Task: estimate the DFT (r2SCAN) result for a Ga atom (with a share of the trapped electrons; neighbours O at 1.91, 1.92, 2.04 and 2.08 Å; nearest metal Ga at 3.00 Å; 1.52 Å from the defect) at an O vacancy (charge 0; the missing O was bonded to 3 In and 1 Ga; nearest metals Ga at 1.5 Å, In at 2.0 Å, In at 2.4 Å, In at 2.5 Å and Ga at 3.5 Å) in amorphous In-Ga oxide (In:Ga = 1:1) (remark: not checked against measurements; a learned potential made the glass; with the core hole its sign may differ).
Answer: Ga 1s binding energy shift without final-state effects, relative to the Ga average in the defect-free film 0.13 eV and initial-state Ga 1s core-level binding energy shift relative to the same atom in the defect-free structure 0.22 eV

Q: What does DFT (r2SCAN) give for a Ga atom (neighbours O at 1.86, 1.89, 1.91, 1.91 and 2.28 Å; nearest metal Zn at 2.99 Å; 2.0 Å from the defect) at an O vacancy (charge +2; the missing O was bonded to 2 Ga and 1 Zn; nearest metals Zn at 1.8 Å, Ga at 2.0 Å, Ga at 2.4 Å, Ga at 3.0 Å and Zn at 3.2 Å) in non-crystalline Ga-Zn oxide of metal composition Ga:Zn = 1:1 (remark: not checked against measurements; a learned potential made the glass; without the cell's charged background, about 0.2 eV higher per unit of positive charge; with the core hole its sign may differ)?
A: The Ga 1s binding energy shift without final-state effects, relative to the Ga average in the defect-free film is 0.45 eV and the initial-state Ga 1s core-level binding energy shift relative to the same atom in the defect-free structure is 0.72 eV.